According to PBEsol, InMn4Zr [F-43m, cubic] (parallel magnetic moments) has a density of states within about 0.2 eV of the Fermi level of 1.310 states/eV per atom, a spin polarisation near the Fermi level of 45.26 % and a largest spin moment on one atom of 0.577 μB.